| crystal | system | method | remark | result |
|---|---|---|---|---|
| wurtzite AlN containing 8.33 at.% lutetium relative to total cations | (0001) thin film, in-plane biaxial strain +1%, one Al$_{44}$Lu$_{4}$N$_{48}$ quasirandom supercell, homogeneous ferroelectric switching along the path through the planar h-BN-like configuration | HSE06 on r2SCAN+rVV10 geometries | - | computed band gap (at the transition state) 4.07 eV |
| layered hexagonal (held flat) GaN with Li on 12.5% of the cation sites and Nb on 12.5% of the cation sites | stress-free, one quasi-random Ga36Li6Nb6N48 cell | DFT (PBEsol) | the same calculation in HSE06 missed its lab check | computed band gap (counting any defect levels) 0.28 eV |
| Ge-substituted Pbca ZrO$_{2}$ (antipolar orthorhombic), Ge/(all cations) = 12.5% | stress-free, Zr$_{28}$Ge$_{4}$O$_{64}$ SQS supercell, one configuration | HSE06 on r2SCAN+rVV10 geometries | not checked against measurements | computed band gap (counting any defect levels) 5.01 eV |
| rutile-type TiO$_{2}$ with 1 Sn substituted for Ti per 8 formula units | (001) film at -2% biaxial strain, space group Immm | HSE06 on r2SCAN+rVV10 geometries | not checked against measurements; functionals give different space groups | computed band gap 3.58 eV |
| rutile TiO$_{2}$ with 2 Ti replaced by In and 1 by Mo in a supercell of 8 formula units | most stable configuration found, fully relaxed cell, orthorhombic Imm2 | HSE06 on r2SCAN+rVV10 geometries | not checked against measurements | computed band gap 3.51 eV |
| zinc blende AlN doped with 4.17% Yb on the cation sites | stress-free, Al$_{46}$Yb$_{2}$N$_{48}$ SQS supercell, one configuration | DFT-LDA | the same calculation in HSE06 missed its lab check; 4f levels left out | computed band gap (counting any defect levels) 3.13 eV |
| AlN in the flat-layer P6_3/mmc-type hexagonal structure (planarity imposed), 4.17% of cation sites occupied by Cr | stress-free, Al$_{46}$Cr$_{2}$N$_{48}$ SQS supercell, one configuration | HSE06 on r2SCAN+rVV10 geometries | this method missed its lab check | computed band gap (counting any defect levels) 2.66 eV |
| tetragonal (P42/nmc) HfO2 with Sn on 18.8% of the cation sites | stress-free, one quasi-random Hf26Sn6O64 cell | HSE06 on r2SCAN+rVV10 geometries | not checked against measurements; the tetragonal cell is distorted, and is tetragonal only on average | computed band gap (counting any defect levels) 5.30 eV |
| O-doped zinc-blende Al$_{0.75}$Sc$_{0.25}$N with 12.5% anion substitution and compensating cation vacancies on 4.17% of cation sites | stress-free, Al$_{34}$Sc$_{12}$N$_{42}$O$_{6}$ SQS supercell, one configuration | r2SCAN+rVV10 | the same calculation in HSE06 missed its lab check | computed band gap (counting any defect levels) 2.28 eV |
| Ge-substituted Pbca ZrO$_{2}$ (antipolar orthorhombic), Ge/(all cations) = 6.25% | epitaxially strained to the (111) plane of the polar phase at +2% biaxial strain, in its own lowest-energy orientation, single Zr$_{30}$Ge$_{2}$O$_{64}$ SQS | HSE06 on r2SCAN+rVV10 geometries | not checked against measurements | computed band gap (counting any defect levels) 4.85 eV |
| 180-degree domain wall lying in (010) in ferroelectric Pca21 HfO$_{2}$ | Pbca-type wall configuration (polar layers in register, tetragonal pattern reversed) at a biaxial strain of -3% across the polar axis | HSE06 on r2SCAN+rVV10 geometries | not checked against measurements | computed band gap (of a single domain, on the supercell's k-mesh) 6.05 eV; computed band gap (with the walls, on the supercell's k-mesh) 6.00 eV; valence band edge relative to a single domain's -0.02 eV; conduction band edge relative to a single domain's -0.07 eV |
| tetragonal (P42/nmc) HfO2 with Gd on 6.25% of the cation sites, Sc on 6.25% of the cation sites and compensating vacancies on 3.12% of the O sites | stress-free, one quasi-random Hf28Gd2Sc2O62 cell | HSE06 hybrid DFT | not checked against measurements; the tetragonal cell is distorted, and is tetragonal only on average; 4f levels left out | computed band gap (counting any defect levels) 5.93 eV |